{"formula": "(10-10) surface of fluorinated wurtzite-type ZnO, 11.9 F atoms/nm²", "case": "ligand transfer F* + SiI4 → I* + SiFI3, which hands I to a top Zn atom (originally bonded to 4 F and 1 O), A = 1.34 nm² per surface cell", "xc": "r2SCAN+rVV10", "remark": "the surface is metastable, as it has a lower form", "Bader charge of the reacting F atom in the activated complex [e]": -0.83, "Bader charge of the reacting Si atom in the activated complex [e]": 1.97, "Bader charge of the reacting I atom in the activated complex [e]": -0.38}